Ru_Al (site 5 of 6) in Al6P2AsSb3 (Pmm2, no. 25) (substitution level 1/24) was studied in PBE (remark: doubtful), where its net spin magnetic moment per cell equals 1 μB.

Within RPBE, a (010)-oriented ordered Hf0.5Ti0.5Si2 surface (Amm2, no. 38) (7.2 Å thick) (remark: doubtful: it includes the strain energy of another functional's geometry) is found to have a surface energy σ of 1.73 J m-2.

Si_N (site 1 of 4) in AlB5N6 (R3, no. 146) (substitution level 1/24) was studied in SevenNet-0 (machine-learned potential), where its substitution energy E_sub equals 9.08 eV.

Within WC, MgZn2O3 (Cmc21, no. 36) (remark: doubtful: it includes the strain energy of another functional's geometry) is found to have a formation enthalpy of -1.92 eV/atom.

Cd substituting for Ga in Sc2InGaO6 (R3) (1 in 4) was studied in PET-OMat-S (machine-learned potential), where its substitution energy E_sub equals 3.06 eV.

Within MACE-MPA-0 (machine-learned potential), Al_Hg (site 1 of 3) in Cd3Hg3Se2Te4 (P1, no. 1) (substitution level 1/6) is found to have a substitution energy E_sub of -0.29 eV.

a (10-10)-oriented Ga3ScAl2N6 surface (P31m, no. 157) (14.5 Å thick) was studied in MACE-MPA-0+D3(BJ) (machine-learned potential), where its surface energy σ equals 2.21 J m-2.

Within PET-MAD-S 1.6+D3(BJ) (machine-learned potential), a 2D form of PbZnSe2 (R3m, no. 160) (N = 2 layers) is found to have an energy of cleavage of 0.29 J m-2.

a (110)-oriented β-lithium aluminide surface (Fd-3m, no. 227) (6.7 Å thick) was studied in r2SCAN+D3(BJ) (remark: doubtful: it includes the strain energy of another functional's geometry), where its surface energy σ equals 0.97 J m-2.

Within PBE, ordered Sn0.625Si0.375 (P-43m, no. 215) is found to have a modulus of rigidity (Hill average) of 31.00 GPa, a polycrystalline Young's modulus (Hill) of 76.74 GPa, a highest Γ-point phonon frequency of the simulation cell of 315.4 cm-1 and an enthalpy of mixing ΔH_mix with respect to pure Fd-3m silicon and Fd-3m tin of 143.3 meV/atom.

Within GFN1-xTB (tight binding), Al_B in a sheet of boron phosphide (BP) (substitution level 1/16) is found to have a calculated largest energy gap near the Fermi level of 1.145 eV and a calculated occupied-unoccupied gap of 1.145 eV.

Within HSE06@PBE, a (11-20) film of GaAlN2 (about 8 Å thick) is found to have a calculated E_g^dir of 3.424 eV.

Within mBJ, P substituting for O in anatase-type SnO2 (I41/amd) (1 in 20) is found to have a net spin magnetic moment per cell of 1 μB and a maximum spin magnetic moment on a single atom of 0.476 μB.

AlBN2 (Pmc21, no. 26) was studied in r²SCAN, where its unit-cell parameter a equals 2.824 Å, its lattice parameter b equals 5.003 Å and its c-axis length equals 4.555 Å.

The (11-20) surface of Cu2SnBi (P-6m2) (8.5 Å film) was studied in PBE+D3, where its workfunction equals 4.37 eV.

Within PBE, a 2D form of ordered BiBr1.5I1.5 (Cm, no. 8) (N = 2 layers) is found to have a m_e* of 0.45 mₑ.

Within PBE, a (010)-oriented GaAl2PAs2 surface (Imm2, no. 44) (12.0 Å thick) is found to have a CBM depth below vacuum of 4.14 eV.

A 2D form of ordered W0.5Mo0.5STe (Cm, no. 8) (N = 2 layers) was studied in rev-vdW-DF2, where its m_e* equals 0.51 mₑ.

Within PBEsol, the (100) surface of aluminum tantalate (AlTaO4) (C2/m, no. 12) (5.8 Å thick) is found to have an E_vac − E_VBM of 7.69 eV.

a (11-20)-oriented ScGaZnO4 surface (R3m, no. 160) (6.5 Å thick) was studied in r²SCAN, where its surface energy σ equals 1.23 J m-2.

Pb3Sn2Se4S (Cm, no. 8) was studied in PET-OMat-S (machine-learned potential), where its atomic volume equals 28.7 Å3/atom.

Within PBE0, a neutral N-on-Al antisite (next to 1 C and 3 N) in Al6C3N2 (R-3m) (33-atom cell) is found to have a calculated largest energy gap near the Fermi level of 2.331 eV and a calculated occupied-unoccupied gap of 2.331 eV.

a (001)-oriented AuCuSn2 surface (Pnnm, no. 58) (8.8 Å thick) was studied in PBE, where its average nearest-neighbor distance equals 2.712 Å, its slab thickness between the outermost nuclei equals 6.654 Å and its minimum nearest-neighbour distance equals 2.672 Å.

A 2D form of ordered WSe1.5Te0.5 (P21/m, no. 11) (1-layer) was studied in LDA (remark: doubtful), where its CBM depth below vacuum equals 3.65 eV.

HfTa5N6 (C2/m, no. 12) was studied in r²SCAN, where its calculated energy gap equals 0.00 eV.

The (100) surface of TaNb3N4 (Imm2) (5.9 Å film) was studied in PBEsol, where its surface energy σ equals 2.89 J m-2.

Within HSE06@PBE, a slab cut parallel to the (11-20) plane of In2GaAs3 (≈11-Å-thick layer, film plane {110} in the underlying cubic frame, outermost As exchanged for P) is found to have a calculated E_g^dir of 1.170 eV.

a (100)-oriented LiYAlSi2 surface (Imm2, no. 44) (8.1 Å thick) was studied in PBEsol (remark: doubtful), where its D(E) averaged from about 0.2 eV below to about 0.2 eV above E_F equals 0.316 states/eV per atom.

Within revPBE, a (11-20)-oriented ordered Cd0.5Hg0.5Se surface (P3m1, no. 156) (6.5 Å thick) is found to have a calculated energy gap of 1.73 eV.

Within PBE, a (110) film of LiPd2Sn (about 9 Å thick) is found to have a workfunction of 4.25 eV.

a (11-20)-oriented Cu2InScO4 surface (P-3m1, no. 164) (6.6 Å thick) was studied in PBE, where its average nearest-neighbor distance equals 1.897 Å, its slab thickness between the outermost nuclei equals 5.144 Å and its minimum nearest-neighbour distance equals 1.833 Å.

Ge2SiN4 (P21/m, no. 11) was studied in HSE06@PBE, where its calculated E_g^dir equals 4.309 eV.